{"compound": "ZnInGaO₄", "space_group": "R3m, #160", "system": "cobalt dopant on a zinc site, ordered supercell, charge state 0, 3 unpaired spins, 1E+20 defects/cc, isotropic average", "method": "PBEsol (partly with r2SCAN force constants) + T-matrix and Boltzmann transport", "remark": "the same calculation in r2SCAN missed its lab check; leaves out scattering by the defect's spin or reorientation; the real, disordered material conducts heat much less well; probably a little high, from the phonon mesh; sensitive to a small gap between the defect's levels", "reduction of the lattice thermal conductivity at 300 K [%]": 1.4, "added thermal resistivity at 300 K [m K/kW]": 0.60}
{"compound": "fluorinated monoclinic ZrO2(-111), with 18.0 F per nm²", "system": "reaction Zr(OH)* + F* + H2O(g) → Zr(OH)2* + HF(g) at a top Zr atom (originally bonded to 6 F; already out on the surface, 6.4 Å from its lattice site), in a rebuilt form of the surface, 1.33 nm² cell", "method": "ωB97M-V//r2SCAN+rVV10", "remark": "not checked against measurements; a state may be metastable; includes a rearrangement of the surface; the surface has many rebuilt forms, and lower ones may exist; the surface is metastable, as it has a lower form", "reaction energy of the ligand's uptake [eV]": 0.04}
{"compound": "Ti diffusion along the Σ3 (112)[1-10] symmetric tilt grain boundary in bcc W", "method": "PBEsol", "remark": "the same calculation in r2SCAN missed its lab check", "segregation energy from its most stable site in bulk W (negative if bound) [eV]": 0.14}
{"compound": "β-Si₃N₄", "space_group": "P6₃/m, #176", "system": "iridium interstitial, charge 0, spin 1/2, about C1 symmetry, nucleus: N with 3 Si at 1.75 Å, 2.76 Å from the atom with the most spin", "method": "r2SCAN on HSE06 geometries", "quadrupole coupling eQVzz/h of ¹⁴N [MHz]": -1.73, "net spin on the atom (in its Voronoi cell) [electrons]": 0.042}
{"compound": "amorphous Ga₂O₃", "system": "O atom (bonded to 3 Ga; to 2 Ga without the defect; 3.79 Å from the defect) at an O vacancy holding one H (charge +1; as H on metal; the missing O was bonded to 3 Ga; nearest metals Ga at 1.8 Å, Ga at 2.1 Å, Ga at 2.4 Å, Ga at 3.2 Å and Ga at 3.5 Å)", "method": "r2SCAN", "remark": "such values missed their lab check; a learned potential made the glass", "quadrupole coupling C_Q of ¹⁷O [MHz]": 5.69, "field-gradient asymmetry η": 0.73}
{"compound": "a single Au adatom at a close-packed step of Rh(100)", "method": "transition-state theory on RPBE with PBEsol's prefactor", "remark": "the same calculation in r2SCAN+rVV10 missed its lab check on barriers", "rate per path of descending the step by a hop (25 °C) [s⁻¹]": 1300, "rate per path of descending the step by a hop (100 °C) [s⁻¹]": 90000, "rate per path of descending the step by a hop (250 °C) [s⁻¹]": 1.2e+07, "rate per path of descending the step by a hop (400 °C) [s⁻¹]": 1.7e+08}
{"compound": "Hf₀.₅Zr₀.₅O₂:Al (Pca2₁, 12.5% cation-site substitution, 3.12% of O sites vacant for charge balance)", "system": "polar-phase (111) in-plane lattice, ε_∥ = 0%, this phase in its lowest-energy epitaxial orientation, single quasirandom Hf₁₄Zr₁₄Al₄O₆₂ supercell", "method": "r2SCAN+rVV10", "remark": "the best-oriented polar phase is strongly distorted", "mean Bader charge of Al [e]": 2.59, "mean Bader charge of Hf [e]": 2.72, "mean Bader charge of Zr [e]": 2.68, "mean Bader charge of O [e]": -1.39}
{"compound": "Mo₂C", "space_group": "Pbcn, #60", "system": "iridium diffusion via vacancies, on the Mo site, paired with a V_Mo, axes a < c < b, rich limits from the pure elements or spontaneous vacancy formation, competing phases ignored", "method": "PBEsol on r2SCAN geometries", "remark": "the same calculation in r2SCAN missed its lab check; diffusion in real samples may be far faster", "activation energy of diffusion with equilibrium vacancies (Mo-rich) [eV]": 5.28, "activation energy of diffusion with equilibrium vacancies (C-rich) [eV]": 4.97}